DFT results

At the r2SCAN+rVV10 level, Ta/1H-WS2 monolayer with one upper-face S monovacancy (one Ta atom, no substrate) (where it lands from above) (remark: this method missed its lab check) shows a height above the mid-plane of the sheet of 1.96 Å. At the HSE06-D3(BJ)//r2SCAN+rVV10 level, a full inhibitor layer of (dimethylamino)trimethylsilane (bound by SiMe3(NMe2) + H* → SiC3H9* + C2H7N) on Si0.5Ge0.5(100)-(2×1) slab with one H adsorbed on each atom of the surface dimers (1.22 nm² cell, 2.4 molecules per nm²) (remark: r2SCAN+rVV10 missed its lab check on layers' densities and losses; this layer may not form) shows a mean energy of reaction per molecule of -0.20 eV and a ΔE_rxn for re-adsorbing the most weakly bound molecule of 0.02 eV. At the rev-vdW-DF2 level, a vacancy of S beside a vacancy of S in the same plane in free-standing monolayer WSSe (Janus 2H) (remark: not checked against measurements) shows a pair binding energy (neutral pair from neutral constituents, positive if bound) of 0.00 eV. According to PBE0-D3(BJ)//ωB97X-D3(BJ), the Br-loss channel forming Pt(CO)⁻ in DEA to gaseous PtBr(CO) (remark: not checked against measurements) has a 0 K thermochemical threshold energy of 1.59 eV. According to rev-vdW-DF2 with spin-orbit coupling, antiparallel bilayer PtSe2 with AbC AcB stacking (sites lettered from the bottom, anions in capitals, doped by two symmetric gates, carriers at 300 K, atoms held fixed, steps are vacuum above minus below, each extrapolated to the plane midway between the outermost atoms) (remark: the same calculation in r2SCAN+rVV10 missed its lab check) has an electrostatic potential step Δφ at a 2D hole density of 3×10¹³ cm⁻² of 83.7 mV, an electrostatic potential step Δφ at a 2D hole density of 1×10¹³ cm⁻² of 87.0 mV, an electrostatic potential step Δφ at a 2D hole density of 0.3×10¹³ cm⁻² of 88.3 mV, a ΔV (undoped) of 89.0 mV, a ΔV at n_e = 0.3×10¹³ cm⁻² of 87.4 mV and a ΔV at n_e = 1×10¹³ cm⁻² of 84.4 mV. According to RPBE//rev-vdW-DF2, the reaction chain-C6* → 2 CCC* on Si-terminated tetragonal WSi2(112) (chain-C6: a chain of bare carbon atoms) has an activation energy from the adsorbed reactant of 2.52 eV. At the HSE06 on r2SCAN geometries level, Te-doped 4H-SiC (P6₃mc, 1.56% of Si sites substituted, 7.6×10²⁰ cm⁻³) (periodic array of neutral dopants, site beside 4 C (hexagonal), at the undoped r2SCAN lattice, site symmetry 3m, no spin-orbit coupling) (remark: not checked against measurements; another form is close in energy, and other methods may prefer it; other states lie between the host-like edges) shows a calculated ΔE_g on doping (host-like band edges) of 0.010 eV and a calculated bandgap from the top of the filled bands to the bottom of the empty bands in the doped cell, on the sampled k-mesh of 1.013 eV. According to ωB97M-V//ωB97X-D3(BJ), gaseous ZrCpF2 (name: (cyclopentadienyl)difluorozirconium) has an energy change of the cation on relaxation from the neutral geometry of -0.10 eV and a change in anion energy upon geometry optimization from the neutral structure of -0.06 eV.